formula; case; theory; remark; log10 of the reverse rate coefficient in s⁻¹ per surface site at 300 °C, for unit coverages of the reacting species
HI(ads) → H(ads) + I(ads) on Ir(111) at 13.6 nm⁻² F precoverage; cell cross-section 1.03 nm^2; harmonic transition-state theory on rev-vdW-DF2; this method missed its lab check on clean surfaces' barriers; 6.6